DFT results

wurtzite-type GaN with scandium substituted on 50% of the cation sites, (0001) thin film under +1% biaxial strain, one quasirandom Ga24Sc24N48 supercell by r2SCAN+rVV10 (remark: not checked against measurements) => static dielectric constant perpendicular to c at fixed strain 11.31, ε33^S (static) 17.17
wurtzite-type AlN with indium substituted on 16.7% of the cation sites, (0001) thin film under 0% biaxial strain, one quasirandom Al40In8N48 supercell by DFT-r2SCAN (remark: not checked against measurements) => static dielectric constant perpendicular to c at fixed strain 8.43, ε33^S (static) 9.82
wurtzite-type ZnO with magnesium substituted on 33.3% of the cation sites, fully relaxed Zn32Mg16O48 supercell, one special quasi-random structure by DFT (LDA) (remark: not checked against measurements) => static dielectric constant perpendicular to c at fixed strain 7.56, ε33^S (static) 8.49
wurtzite AlN with Sc on 27.1% of the cation sites, stress-free, one quasi-random Al35Sc13N48 cell by DFT (LDA) => static dielectric constant perpendicular to c at fixed strain 9.49, ε33^S (static) 12.69
wurtzite AlN with In on 12.5% of the cation sites and Y on 12.5% of the cation sites, stress-free, one quasi-random Al36In6Y6N48 cell by DFT-HSE06 => static dielectric constant perpendicular to c at fixed strain 9.12, ε33^S (static) 11.26
wurtzite-type Al0.67Sc0.33N with yttrium substituted on 16.7% of the cation sites, (0001) thin film under +1% biaxial strain, one quasirandom Al24Sc16Y8N48 supercell by DFT (LDA) (remark: not checked against measurements) => static dielectric constant perpendicular to c at fixed strain 11.22, ε33^S (static) 18.92
wurtzite-type Al0.83Sc0.17N with lutetium substituted on 2.08% of the cation sites, fully relaxed Al39Sc8LuN48 supercell, one special quasi-random structure by DFT-PBEsol => static dielectric constant perpendicular to c at fixed strain 9.25, ε33^S (static) 11.71
wurtzite GaN with Sc on 16.7% of the cation sites, (0001) film at -2% biaxial strain, one quasi-random Ga40Sc8N48 cell by r2SCAN+rVV10 (remark: not checked against measurements) => static dielectric constant perpendicular to c at fixed strain 9.73, ε33^S (static) 11.12
Mg-Ti co-doped wurtzite AlN with 16.7% Mg and 16.7% Ti on the cation sites, (0001) thin film under -1% biaxial strain, one quasirandom Al32Mg8Ti8N48 supercell by DFT-r2SCAN (remark: not checked against measurements) => static dielectric constant perpendicular to c at fixed strain 9.21, ε33^S (static) 11.27
wurtzite-type AlN with yttrium substituted on 8.33% of the cation sites, (0001) thin film under -1% biaxial strain, one quasirandom Al44Y4N48 supercell by r2SCAN+rVV10 (remark: not checked against measurements) => static dielectric constant perpendicular to c at fixed strain 8.31, ε33^S (static) 10.01
Mg-Sn co-doped wurtzite AlN with 12.5% Mg and 12.5% Sn on the cation sites, fully relaxed Al36Mg6Sn6N48 supercell, one special quasi-random structure by DFT-r2SCAN => static dielectric constant perpendicular to c at fixed strain 8.50, ε33^S (static) 10.18
wurtzite Al0.75Sc0.25N with substitutional Mg on 18.8% of cations, charge-compensated by N vacancies on 6.25% of the N sublattice, fully relaxed Al27Sc12Mg9N45 supercell, one special quasi-random structure by DFT-r2SCAN => static dielectric constant perpendicular to c at fixed strain 9.31, ε33^S (static) 16.08
wurtzite GaN doped with Si (6.25% of cation sites), charge-compensated by cation vacancies (2.08% of cation sites), fully relaxed Ga44Si3N48 supercell, one special quasi-random structure by DFT-PBEsol (remark: not checked against measurements) => static dielectric constant perpendicular to c at fixed strain 10.24, ε33^S (static) 11.22
wurtzite AlN with Ca on 8.33% of the cation sites and Hf on 8.33% of the cation sites, stress-free, one quasi-random Al40Ca4Hf4N48 cell by DFT-HSE06 => static dielectric constant perpendicular to c at fixed strain 8.64, ε33^S (static) 10.92
Zn-Ta co-doped wurtzite AlN with 33.3% Zn and 16.7% Ta on the cation sites, fully relaxed Al24Zn16Ta8N48 supercell, one special quasi-random structure by DFT-r2SCAN (remark: functionals disagree widely) => static dielectric constant perpendicular to c at fixed strain 10.36, ε33^S (static) 14.95
Zn-W co-doped wurtzite GaN with 6.25% Zn and 2.08% W on the cation sites, fully relaxed Ga44Zn3WN48 supercell, one special quasi-random structure by DFT-HSE06 (remark: not checked against measurements) => static dielectric constant perpendicular to c at fixed strain 9.78, ε33^S (static) 11.29
wurtzite-type GaN with scandium substituted on 25% of the cation sites, fully relaxed Ga36Sc12N48 supercell, one special quasi-random structure by DFT (LDA) (remark: not checked against measurements) => static dielectric constant perpendicular to c at fixed strain 10.66, ε33^S (static) 12.82
wurtzite AlN with Yb on 4.17% of the cation sites, stress-free, one quasi-random Al46Yb2N48 cell by DFT-r2SCAN => static dielectric constant perpendicular to c at fixed strain 8.02, ε33^S (static) 9.53
Zn-Sn co-doped wurtzite GaN with 16.7% Zn and 16.7% Sn on the cation sites, fully relaxed Ga32Zn8Sn8N48 supercell, one special quasi-random structure by DFT-r2SCAN (remark: not checked against measurements) => static dielectric constant perpendicular to c at fixed strain 11.03, ε33^S (static) 12.25
Li-Si co-doped wurtzite AlN with 2.08% Li and 4.17% Si on the cation sites, fully relaxed Al45Si2LiN48 supercell, one special quasi-random structure by DFT-HSE06 => static dielectric constant perpendicular to c at fixed strain 7.82, ε33^S (static) 9.30
wz-Al0.75Sc0.25N with O impurities on 6.25% of anion lattice sites, compensated by vacancies on 2.08% of cation lattice sites, (0001) thin film under +1% biaxial strain, one quasirandom Al35Sc12N45O3 supercell by DFT-PBEsol (remark: not checked against measurements) => static dielectric constant perpendicular to c at fixed strain 9.53, ε33^S (static) 12.85
wurtzite GaN with Sc on 58.3% of the cation sites, stress-free, one quasi-random Sc28Ga20N48 cell by r2SCAN+rVV10 (remark: not checked against measurements) => static dielectric constant perpendicular to c at fixed strain 11.48, ε33^S (static) 20.66
wurtzite-type AlN with yttrium substituted on 16.7% of the cation sites, fully relaxed Al40Y8N48 supercell, one special quasi-random structure by DFT-PBEsol => static dielectric constant perpendicular to c at fixed strain 9.68, ε33^S (static) 12.12
wurtzite GaN with Y on 33.3% of the cation sites, (0001) film at 0% biaxial strain, one quasi-random Ga32Y16N48 cell by DFT-r2SCAN (remark: not checked against measurements) => static dielectric constant perpendicular to c at fixed strain 11.66, ε33^S (static) 15.17
wurtzite-type Al0.83Sc0.17N with indium substituted on 16.7% of the cation sites, fully relaxed Al32Sc8In8N48 supercell, one special quasi-random structure by DFT-PBEsol => static dielectric constant perpendicular to c at fixed strain 9.82, ε33^S (static) 11.99
wurtzite-type Al0.75Sc0.25N with yttrium substituted on 16.7% of the cation sites, (0001) thin film under -3% biaxial strain, one quasirandom Al28Sc12Y8N48 supercell by DFT-PBEsol (remark: not checked against measurements) => static dielectric constant perpendicular to c at fixed strain 10.76, ε33^S (static) 13.45
Mg-W co-doped wurtzite AlN with 25% Mg and 8.33% W on the cation sites, fully relaxed Al32Mg12W4N48 supercell, one special quasi-random structure by DFT-r2SCAN => static dielectric constant perpendicular to c at fixed strain 9.45, ε33^S (static) 11.48
wurtzite-type Al0.67Sc0.33N with gallium substituted on 8.33% of the cation sites, (0001) thin film under +3% biaxial strain, one quasirandom Al28Sc16Ga4N48 supercell by DFT (LDA) (remark: not checked against measurements) => static dielectric constant perpendicular to c at fixed strain 10.45, ε33^S (static) 18.41
wurtzite Zn0.67Mg0.33O doped with Al (12.5% of cation sites), charge-compensated by cation vacancies (6.25% of cation sites), fully relaxed Zn23Mg16Al6O48 supercell, one special quasi-random structure by DFT-r2SCAN (remark: not checked against measurements) => static dielectric constant perpendicular to c at fixed strain 7.09, ε33^S (static) 8.70
wurtzite AlN with B on 8.33% of the cation sites, stress-free, one quasi-random Al44B4N48 cell by DFT (LDA) => static dielectric constant perpendicular to c at fixed strain 8.36, ε33^S (static) 9.89
wurtzite-type GaN with erbium substituted on 33.3% of the cation sites, fully relaxed Ga32Er16N48 supercell, one special quasi-random structure by DFT (LDA) (remark: not checked against measurements) => static dielectric constant perpendicular to c at fixed strain 11.24, ε33^S (static) 14.19
Be-Sn co-doped wurtzite AlN with 25% Be and 25% Sn on the cation sites, fully relaxed Al24Be12Sn12N48 supercell, one special quasi-random structure by DFT-HSE06 => static dielectric constant perpendicular to c at fixed strain 10.29, ε33^S (static) 11.92